crystal  symmetry  case  method  remark  electron affinity [eV]
B2NP  Pmc21  (110) surface, 12.5 Å film  r2SCAN meta-GGA  -  4.06
Br2 Se2 Zr1  P$\bar{1}$  sheet, 2 ML  SCAN+rVV10  -  4.45
Hf2 S4 Se2 Sn1  Cm  sheet, 1L  WC  doubtful  5.40
Hg1 S1 Sn1  P2$_1$/m  (010) surface, slab thickness = 6.0 Å  HSE06 hybrid DFT  doubtful  3.84